tetragonal Ga₃NaNiY (I4̄m2) | DFT-r2SCAN | energy of formation: -0.45 eV/atom